DFT results

RbCaZrF7 (Cmcm) by DFT (r2SCAN) -> cell volume per atom 16.4 Å³ per atom
Pd3S4Br2 (C2/m) by optB86b-vdW -> cell volume per atom 21.5 Å³ per atom
ZrAs2S5 (C2), no spin by vdW-DF-cx -> cell volume per atom 22.3 Å³ per atom
Y5Pt3 (P63/mcm) by DFT (r2SCAN) -> cell volume per atom 23.9 Å³ per atom